amorphous Ga-Zn oxide (Ga:Zn = 1:2), Zn atom (bonded to 5 O; 3.64 Å from the defect) at an O vacancy holding one H (charge -1; as H on metal; the missing O was bonded to 1 Ga and 3 Zn; nearest metals Zn at 1.7 Å, Ga at 1.9 Å, Zn at 1.9 Å, Zn at 2.0 Å and Zn at 3.5 Å) by DFT (r2SCAN) (remark: such values missed their lab check; a learned potential made the glass; it may ionize in a larger cell; metals trap two of the electrons, and in HSE06 such forms are almost never as stable as charge +1) => ⁶⁷Zn C_Q 16.5 MHz, asymmetry parameter of the nuclear quadrupole interaction 0.61
amorphous Ga-Zn oxide (Ga:Zn = 1:5), Zn atom (bonded to 4 O; 4.00 Å from the defect) at interstitial H (charge -1; as H on metal; nearest metals Zn at 1.6 Å, Zn at 1.7 Å, Zn at 2.7 Å, Zn at 2.9 Å and Zn at 3.0 Å) by HSE06 on r²SCAN geometries (remark: such values missed their lab check; a learned potential made the glass; usually not the lowest form at this charge; includes a lasting rearrangement of the glass) => ⁶⁷Zn C_Q -25.9 MHz
amorphous In-Zn-O with In:Zn = 1:5, Zn atom (with a share of the trapped electrons; neighbours O at 1.94, 1.98 and 1.99 Å; nearest metal In at 2.72 Å; 2.77 Å from the defect) at interstitial H (charge -1; as a hydroxyl; nearest metals Zn at 2.4 Å, Zn at 2.4 Å, Zn at 2.6 Å, Zn at 2.8 Å and In at 2.9 Å) by DFT (r2SCAN) (remark: such values missed their lab check; a learned potential made the glass; it may ionize in a larger cell; metals trap two of the electrons, and in HSE06 such forms are almost never as stable as charge +1) => ⁶⁷Zn C_Q -12.6 MHz, asymmetry parameter of the nuclear quadrupole interaction 0.86
amorphous In-Zn oxide (In:Zn = 1:2), Zn atom (bonded to 4 O; to 5 O without the defect; 2.35 Å from the defect) at an O vacancy (charge +2; the missing O was bonded to 4 Zn; nearest metals Zn at 2.0 Å, Zn at 2.4 Å, Zn at 2.8 Å, Zn at 2.8 Å and Zn at 3.1 Å) by HSE06 on r²SCAN geometries (remark: such values missed their lab check; a learned potential made the glass; includes a lasting rearrangement of the glass) => ⁶⁷Zn C_Q 15.1 MHz
amorphous In-Zn oxide (In:Zn = 1:3), Zn atom (bonded to 4 O; 2.79 Å from the defect) at an O vacancy (charge +2; the missing O was bonded to 4 Zn; nearest metals Zn at 1.5 Å, Zn at 1.9 Å, Zn at 2.8 Å, Zn at 2.9 Å and Zn at 3.0 Å) by HSE06 on r²SCAN geometries (remark: such values missed their lab check; a learned potential made the glass; includes a lasting rearrangement of the glass) => ⁶⁷Zn C_Q 26.0 MHz